[HISS] a Ga vacancy with added H near the interface of Al2O3 on GaN(0001), 0.8 Å into the GaN from interface 1, the Ga face, (0001), of GaN against Al2O3 (remark: one site in one model; a metastable level in HSE06; includes a wider rearrangement of the stack; the same calculation in HSE06 missed its lab check): transition level above valence band of GaN (+2/+1) = 3.08 eV
[r2SCAN] gallium vacancy near the interface of SiO2 with the (1-100) surface of GaN, depth 6.3 Å in GaN from interface 1, 4 N nearest neighbours (remark: one site in one model; the defect moves or rebonds away from this site; the same calculation in HSE06 missed its lab check): transition level above valence band of GaN (+3/0) = 0.13 eV
[HSE06] threefold-coordinated Ga atom with one dangling bond and three N neighbours, near the interface between Si3N4 and GaN(1-100), at a depth of 0.6 Å in the GaN from interface 1 (remark: one site in one model; this method failed its lab check on Si and SiC): transition level above valence band of GaN (+1/0) = 3.06 eV